Simulation summary

crystal  space group  system  functional  remark  result
bare anatase TiO2(101)  -  reaction SiH2Cl2 → SiH2Cl* + Cl* (dissociative adsorption), 1.16 nm² cell  r2SCAN+rVV10  -  zero-point correction to the adsorption energy before reaction 0.02 eV
bare Rh(111)  -  band of the antisymmetric Rh-C stretch of C bonded to O and three Rh (mixed with the skeletal bend at C bonded to O and three Rh; skeletal bend at Rh bonded to C and 9 Rh; 2 modes per cell) at the reacting site after the step CoCp(CO)2 → Co(C5H5)(CO)* + CO*, 1.0 nm² cell  rev-vdW-DF2  the product may have lower forms  mean length of the stretching bonds 2.077 Å
a single Rh adatom at a B step (with a triangular microfacet) of Ag(111)  -  -  PBEsol  the same calculation in r2SCAN+rVV10 missed its lab check on metal adatoms; the adatom is metastable, as it's lower once it enters or rearranges the surface  adsorption energy at the step's foot, from the free atom (negative if bound) -4.527 eV
α-quartz SiO2  P3221  Zr on Si's site next to interstitial O, net spin 1 μB at charge -1 and 0 μB at charge -2, in a metastable form at charge -1  HISS + one-dimensional multiphonon theory with HSE06 coupling  the repulsion is overstated; depends on where the coupling is taken; such values missed their lab check badly, and real capture can be far faster  direct multiphonon capture cross-section at 300 K (electron capture at charge -1) 5.4e-24 cm²
4H-SiC  P63mc  Be on C's site, 4H polytype, charge -1, spin 1/2, on the quasi-cubic site of C, about Cs symmetry, nucleus: Si with 4 C at 1.88 to 1.90 Å, 4.76 Å from the atom with the most spin, mean of 2 alike  HSE06  rough, as it's sensitive to the k-mesh; the isotropic part lacks core polarization  principal ²⁹Si hyperfine value (smallest in size) -0.27 MHz; principal ²⁹Si hyperfine value (middle in size) -0.74 MHz; principal ²⁹Si hyperfine value (largest in size) -8.64 MHz
α-quartz germanium oxide  -  Y on the Ge site, net spin 1 μB at charge 0 and 0 μB at charge -1  r2SCAN  the same atoms are lower as another defect; one vibration describes it poorly; such values missed their lab check  Huang Rhys factor (charge 0, from the geometry of charge -1) 27; effective phonon energy (charge 0, along the 0/-1 configuration coordinate) 13 meV; Huang Rhys factor (charge -1, from the geometry of charge 0) 76; effective phonon energy (charge -1, along the 0/-1 configuration coordinate) 16 meV; emission width at 0 K (electron capture at charge 0) 0.45 eV
cubic ruthenium monoaluminide (RuAl)  Pm-3m, No. 221  atomic nitrogen adsorbed on the (110) surface, unreconstructed, with the step along [1-11], on the vicinal (5 4 -1) surface with terraces 10.9 Å wide, one N per 10.3 Å of step, with N in the terrace's middle, bonded to 2 Ru of the terrace  r2SCAN+rVV10 on rescaled PBEsol geometries  not checked against measurements; run without spin, though a magnetic state may lie lower  energy relative to its best terrace site 0.03 eV
SrTiO$_{3}$ in the cubic Pm-3m structure with 2.08% of the O atoms replaced by H (1.0×10²¹ cm⁻³)  -  periodic array of neutral dopants, at the undoped r2SCAN lattice, no spin-orbit coupling  HSE06 on r2SCAN geometries  not checked against measurements  shift on doping of the lowest level into which the valence band edge splits -0.259 eV; spectral weight of the lowest level into which the valence band edge splits 15 %; shift on doping of the second-lowest level into which the valence band edge splits -0.055 eV; spectral weight of the second-lowest level into which the valence band edge splits 45 %; shift on doping of the third-lowest level into which the valence band edge splits -0.007 eV; spectral weight of the third-lowest level into which the valence band edge splits 33 %
HfZrO4  Pc  N on O's site next to N on O's site, polar orthorhombic phase, Hf and Zr in alternate (001) planes, charge +3, spin 1/2, on the O site with 2 Hf and 1 Zr at a mean 2.11 Å and the O site with 2 Hf and 2 Zr at a mean 2.19 Å, about C1 symmetry, nucleus: Zr with 5 O at 1.97 to 2.20 Å and 2 N at 2.26 to 2.42 Å, 2.42 Å from the atom with the most spin  PBEsol on HSE06 geometries  the isotropic part lacks core polarization  axial ⁹¹Zr hyperfine coupling b (A∥ = a + 2b) -8.00 MHz
bare Cu$_{2}$O(111) surface  -  O atom (in C11H19O2; bonded to C, and to Cu of the surface; one of 2 alike) of reacted 2,2,6,6-tetramethyl-3,5-heptanedione (enol) (split into C11H19O2 (on Cu) and H (on O)), coverage 0.81 per nm²  r2SCAN+rVV10  another termination may be more stable; the surface is metastable, as it has a lower form; includes a rearrangement of the slab; other products may be lower  bond length O-C 1.28 Å; bond length O-Cu (to the surface) 1.87 Å; height above the adsorbate-free surface's top heavy atom 0.9 Å
cubic boron nitride  -  S on the N site complexed with the H interstitial, charge 0, C3v symmetry, local vibrational mode: the highest of 2, mainly a stretch of B-H  RPBE at r2SCAN's lattice  -  harmonic wavenumber 2837 cm-1
Hf$_{2}$Si$_{2}$O$_{5}$N$_{2}$ glass  -  reaction Si-O + HBr → Si-Br + H-O of one molecule with one Si-O bond, at one 1.61 Å bond picked for a low transition state, with the attacked Si bonded to 3 O and 1 N, and the leaving O to 2 Si at an angle of 176° to the bond  r2SCAN+rVV10  not checked against measurements; a learned potential made the glass; other bonds change too; the search is unsure in glasses with a metal  energy of the molecule beside the bond before it reacts (relative to the free gas and the empty glass) 0.52 eV
amorphous Ga-Zn oxide (Ga:Zn = 5:1)  -  O atom (bonded to 3 Ga at 1.84 to 2.03 Å) (the lower in coupling of 2 such), defect-free, quenched sample 4  HSE06 on r2SCAN geometries  such values missed their lab check; a learned potential made the glass; the sign means little, as η is near 1  quadrupole coupling C_Q of ¹⁷O 4.46 MHz
InGaZnO4  P2/m  N on O's site next to N on O's site, Ga and Zn ordered in rows, charge +1, spin 1/2, on the O site with 2 Ga and 2 Zn at a mean 1.99 Å and the O site with 2 Ga and 2 Zn at a mean 1.99 Å, about C2h symmetry, nucleus: Ga with 3 O at 1.80 to 1.87 Å and 1 N at 1.85 Å, 1.85 Å from the atom with the most spin, mean of 2 alike  HSE06  the isotropic part lacks core polarization  principal ⁶⁹Ga hyperfine value (smallest in size) -54.2 MHz; principal ⁶⁹Ga hyperfine value (middle in size) -59.7 MHz; principal ⁶⁹Ga hyperfine value (largest in size) -60.8 MHz
bare (1-102) surface of α-Al$_{2}$O$_{3}$  -  C atom (in C5H7O2; bonded to O and 2 C; one of 2 alike) of reacted acetylacetone (enol) (split into C5H7O2 (on Al) and H (on O)), coverage 0.82 per nm²  r2SCAN ΔSCF on r2SCAN+rVV10 geometries  other products may be lower; less sure, as electrons probably drifted into a level that the hole pulls down  core-level C 1s binding energy (from the vacuum level of the adsorbate-free surface, calibrated to one measured line) 292.30 eV
SiH$_{2}$CH$_{3}$* → CH$_{3}$* + SiH$_{2}$* step on the Ni/Si-terminated NiSi(010) slab (bulk axes ordered b < a < c)  -  -  harmonic transition-state theory on optB88-vdW//rev-vdW-DF2  the same calculation in rev-vdW-DF2 missed its lab check on barriers  log10 of the backward rate constant in s⁻¹ (300 °C, per site at unit coverages) 1.2
orthorhombic titanium disilicide (TiSi$_{2}$)  Cmcm, No. 63  Co diffusing by the vacancy mechanism, on Ti's site, paired with a vacancy of Ti, axes a < c < b  r2SCAN  -  Bader charge of Co (in the lowest state) -2.08 e; magnetic moment of Co (in the lowest state) 0 μB; relaxation volume (in the lowest state) 3.7 Å³; shortest Co-Si distance (in the lowest state) 2.11 Å
a-InGaO (In:Ga = 1:2)  -  O atom (bonded to 2 In and 1 Ga; 2.94 Å from the defect) at interstitial H (charge -1; as a hydroxyl; nearest metals Ga at 2.4 Å, Ga at 2.5 Å, Ga at 2.6 Å, Ga at 2.6 Å and In at 2.8 Å)  r2SCAN  not checked against measurements; a learned potential made the glass; metals trap two of the electrons, and in HSE06 such forms are almost never as stable as charge +1; includes a lasting rearrangement of the glass; without the cell's charged background, about 0.2 eV higher per unit of positive charge; with the core hole its sign may differ  initial-state O 1s binding-energy shift (relative to its element's mean in the defect-free film) -0.18 eV; initial-state O 1s binding-energy shift (relative to the same atom without the defect) -0.13 eV
clean (110) surface of copper  -  C atom (in C6H5CoO; bonded to O and Co, and to 2 Cu of the surface) of the adsorbed product of the step CoCp(CO)2 → Co(C5H5)(CO)* + CO*, coverage 0.93 per nm²  PBEsol ΔSCF on r2SCAN+rVV10 geometries  not checked against measurements; the product may have lower forms  core-level C 1s binding-energy shift (relative to C bonded to O and Co in gaseous CoCp(CO)2, after adding the adsorbate-free surface's work function) -2.54 eV
wurtzite aluminium nitride  -  Re on the Al site, charge -1, spin 5/2, about C3v symmetry, nucleus: Al with 4 N at 1.89 Å, 5.14 Å from the atom with the most spin  HSE06  -  quadrupole coupling eQVzz/h of ²⁷Al 0.69 MHz; net spin on the atom (in its Voronoi cell) 0.004 electrons; net s spin on the atom (in its PAW sphere) 0.001 electrons; net p spin on the atom (in its PAW sphere) 0.002 electrons
α-AlF$_{3}$(01-12) at its fivefold-coordinated site  -  reaction Al(N2H4)* + N2H4(g) → Al(N2H4)2* at a top Al atom (originally bonded to 5 F), 1.92 nm² cell  ωB97M-V//r2SCAN+rVV10  not checked against measurements; a state may be metastable  reaction energy of the ligand's uptake -0.85 eV
monoclinic zirconium oxide  -  Ca on the Zr site complexed with an O vacancy, charge -1, spin 1/2, on the O site with 3 Zr at a mean 2.09 Å, about C1 symmetry, nucleus: Zr with 6 O at 2.05 to 2.27 Å, 3.48 Å from the atom with the most spin  PBEsol on HSE06 geometries  hardly checked against measurements for such a metal; much of the isotropic part may be the PAW potential's error; the isotropic part is numerically unsure by about 3 MHz; the orbital term is left out, and may be large; the isotropic part lacks core polarization  isotropic ⁹¹Zr hyperfine coupling a -50.4 MHz
interstitial Ni in amorphous HfAl$_{2}$O$_{5}$  -  charge +2, mean over cells  DD-PBE0 on r2SCAN geometries  not checked against measurements; a learned potential made the glass; a lower path may be missing  barrier to migrate 10 Å from its lowest site 2.40 eV
In-Ga-Zn oxide (amorphous, 5:1:3 metal atomic ratio)  -  O atom (bonded to 1 In, 1 Ga and 2 Zn; 3.05 Å from the defect) at an O vacancy with one H 3.0 Å away (charge -1; as H on metal; the missing O was bonded to 1 Ga and 2 Zn; the metals nearest to the vacant site are Ga at 1.6 Å, Zn at 1.7 Å, Zn at 2.0 Å, Zn at 3.0 Å and Zn at 3.2 Å)  r2SCAN  such values missed their lab check; a learned potential made the glass; it may ionize in a larger cell; metals trap two of the electrons, and in HSE06 such forms are almost never as stable as charge +1  quadrupole coupling C_Q of ¹⁷O 2.26 MHz; field-gradient asymmetry η 0.76